optB86b-vdW on r2SCAN geometries run on TaC in Fm-3m, dissolved W, rich limits set by the pure elements or spontaneous vacancies, ignoring other compounds (remark: the same calculation in r2SCAN missed its lab check) finished: equilibrium activation energy of diffusion by Ta vacancies, from its most stable site (Ta-rich) = 8.06 eV, equilibrium activation energy of diffusion by Ta vacancies, from its most stable site (C-rich) = 7.46 eV
DFT (r2SCAN) run on tantalum disilicide (TaSi2) in P6222, Cu impurity, rich limits from the elemental reference phases or the onset of spontaneous vacancy formation, neglecting secondary compound phases (remark: this method missed its lab check; this route is in doubt) finished: equilibrium activation energy of diffusion by Ta vacancies, from its most stable site (Ta-rich) = 11.99 eV, equilibrium activation energy of diffusion by Ta vacancies, from its most stable site (Si-rich) = 8.55 eV